- single Bi adatom on the W(211) surface: DFT-PBEsol distance to the nearest W atom (at its lowest site) 2.91 Å, height above the clean surface's outermost atom (at its lowest site) 1.61 Å, Bader charge (at its lowest site) -0.21 e, magnitude of its Hirshfeld spin moment (at its lowest site) 0.00 μB